Computed values

At the r2SCAN level, monoclinic C3Lu2Re2 in C2/m shows an average distance from the Re site to its 4 nearest neighbors of 2.068 Å.